HSE06 run on 4H-SiC in P63mc, Cd on Si's site, 4H polytype, hexagonal (h) Si site, charge +1, 3 unpaired electrons (remark: its small supercell probably lowers the symmetry; from a small supercell, whose images affect the defect strongly) finished: interatomic separation r(Cd-C) for the 3 C atoms closest to Cd = 2.16 angstrom, Cd–C bond-stretching force constant (3 nearest C neighbours) = 7.2 eV/Å², Cd–C distance (4th nearest C atom) = 2.18 angstrom, k_stretch(Cd–C) for the 4th nearest C = 6.4 eV/Å²